First-principles data

LAK on r²SCAN geometries run on a-InGaZnO₄ model prepared by cooling at 270 K/ps, In atom (bonded to 6 O; 2.74 Å from the defect) at interstitial H (charge +1; as a hydroxyl; nearest metals Ga at 2.4 Å, Zn at 2.6 Å, Ga at 2.6 Å, In at 2.7 Å and In at 2.7 Å) (remark: such values missed their lab check, which had only other elements; a learned potential made the glass) finished: C_Q(¹¹⁵In) = -148 MHz